First-principles data

Crystal	Space group	System	Method	Remark	Result
Sn2GeSe6	C2/m, No. 12	-	rev-vdW-DF2	-	E_f -0.3 eV per atom
Au5Ag6Cu	Immm, No. 71	-	r2SCAN	-	a 4.012 Å; b 8.329 Å; lattice parameter c 12.15 Å
NbW2Ge2Si4(110) surface	I4mm, No. 107	thickness t = 4.6 Å	HISS	-	E_vac − EF 4.6 eV
Zr3NiCu2Al3	P31m, No. 157	-	mBEEF	-	DOS within ~0.4 eV of EF 0.552 states/eV per atom
YMn6Ge6	P6/mmm	(10-11) surface, 3.9 Å film	r2SCAN	-	surface energy per unit area 1.3 J/m2
Mg5Y(101) surface	P4/mmm, No. 123	thickness t = 10.0 Å	HSE06	-	E_vac − EF 3.6 eV
Hg2SiTe4	I-42m, No. 121	V_Hg^{0}, 35-atom cell, chemical potentials of the pure elements	PBEsol	doubtful	formation energy E_f 1.4 eV
Nb4MnFe3	Im-3m, No. 229	-	HSE06	-	DOS within ~0.4 eV of EF 0.587 states/eV per atom; spin polarization around the Fermi energy 21.53 %; maximum spin magnetic moment on a single atom 3.045 Bohr magnetons
Al8Si	I4/mmm	(101) surface, 3.6 Å film	PBEsol	doubtful	DOS within ~0.2 eV of EF 0.649 states/eV per atom
Mg5Si3	Fmmm, No. 69	-	PBEsol	-	DOS within ~0.4 eV of EF 0.350 states/eV per atom
ZrSnS3Se	P3m1	La substituting for Zr (site 2 of 2), 1 in 6	r2SCAN+D3(BJ)	doubtful	total spin magnetic moment of the cell 0.375 Bohr magnetons; maximum spin magnetic moment on a single atom 0.073 Bohr magnetons
BaFe2Se4	I4/m	(101) surface, 12.9 Å film	r2SCAN	not the ground state; doubtful	DOS within ~0.2 eV of EF 0.696 states/eV per atom